Simulation summary

PW91 run on L10 AuCu (space group No. 123) finished: density of states within about 0.4 eV of the Fermi level = 0.263 states/eV per atom
r2SCAN+rVV10 run on tetragonal tin ditelluride (space group No. 141), neutral vacancy on the tellurium sublattice, 24-atom supercell finished: density of states within about 0.4 eV of the Fermi level = 0.472 states/eV per atom
LDA run on tetragonal InLiO (space group No. 123) finished: density of states within about 0.4 eV of the Fermi level = 0.160 states/eV per atom
PBE run on cubic SnGe (space group No. 216) finished: density of states within about 0.4 eV of the Fermi level = 0.080 states/eV per atom
r2SCAN+rVV10 run on monoclinic Sn2PbSiGe4 (space group No. 6), bismuth at the tin position (next to 4 Ge), doped with 25% bismuth finished: density of states within about 0.4 eV of the Fermi level = 0.256 states/eV per atom
r²SCAN run on TiTaC2 (space group R-3m) finished: density of states within about 0.4 eV of the Fermi level = 0.282 states/eV per atom
PBE run on tetragonal Nb2CN (space group No. 123) finished: density of states within about 0.4 eV of the Fermi level = 0.452 states/eV per atom
PBE run on tetragonal HfTiN2 (space group No. 129) finished: density of states within about 0.4 eV of the Fermi level = 0.385 states/eV per atom
PBEsol run on trigonal NbSi2C3 (space group No. 156), yttrium at the niobium position, doped with 25% yttrium finished: density of states within about 0.4 eV of the Fermi level = 0.264 states/eV per atom
PBE+D3(BJ) run on trigonal NbWSe3Te (space group No. 156), tantalum at the niobium position, sublattice concentration 1/4 finished: density of states within about 0.4 eV of the Fermi level = 0.461 states/eV per atom
PBEsol run on cubic Ti2VPt (space group No. 225) finished: density of states within about 0.4 eV of the Fermi level = 0.935 states/eV per atom, spin polarisation near the Fermi level = -33.85 %, largest spin moment on one atom = 0.785 μB
LDA (VWN) run on orthorhombic MnFe3 (space group No. 65) finished: density of states within about 0.4 eV of the Fermi level = 1.226 states/eV per atom, spin polarisation near the Fermi level = 37.37 %, largest spin moment on one atom = 2.242 μB